Compound; System; Method; Stretched Al-O bond length in the TS geometry (bond breaking) [Å]; Rigid-slab imaginary frequency at the first-order saddle point, given as a positive number [cm^-1]; Zero-point energy contribution to the forward activation barrier [eV]
loss of the acetylacetonate ligand from Al(acac)(CH3)* giving Al(CH3)* + acac* on Al-terminated NiAl(100); acac: acetylacetonate; rev-vdW-DF2; 3.38; 31; 0.00